{"compound": "the second intermediate in the aqueous cleavage of the Ge-Ge bond of Ge(GeH3)(OH)2-GeH3 (a cluster model of germanium) by water (helped by ethylenediamine)", "system": "3 further explicit waters, etchant at 1 mol/L, associative path; at this point: with the bond broken and a new group on the center", "method": "B3LYP-D4/C-PCM", "d(Ge–Ge) for the bond to the leaving group [angstrom]": 4.265}
{"compound": "amorphous In2O3 (a-In2O3)", "system": "H atom (of a hydroxyl; nearest O at 0.982 and 1.92 Å; its O has In at 2.09 Å (which has 5 O), In at 2.40 Å (4 O), In at 2.49 Å (6 O)) at interstitial H (charge -1; as a hydroxyl; nearest metals In at 2.7 Å, In at 2.8 Å, In at 2.9 Å, In at 3.0 Å and In at 3.1 Å)", "method": "HSE06 on r²SCAN geometries", "remark": "such values missed their lab check, which had only other elements; a learned potential made the glass; it may ionize in a larger cell; metals trap two of the electrons, and in HSE06 such forms are almost never as stable as charge +1", "quadrupolar coupling C_Q(²H) [MHz]": 0.249, "quadrupolar asymmetry parameter η_Q": 0.02}